Simulation summary

r2SCAN+rVV10 predicts that monoclinic KB<sub>3</sub>Se<sub>5</sub> in P2<sub>1</sub> has a density of 3.61 g/cm³ and a cohesive energy of 4.13 eV/atom.

r2SCAN+rVV10 predicts that orthorhombic Cs<sub>2</sub>NaInSb<sub>2</sub> in Ibam has a formation energy of -0.65 eV per atom.